DFT results

A (110) slab of PtAg₃Zn₄ (about 8 Å thick, with indium in place of the outermost silver) was studied in DFT-PBEsol, where its near-Fermi-level density of states (DOS, window half-width ≈ 0.2 eV) equals 0.355 states/eV per atom.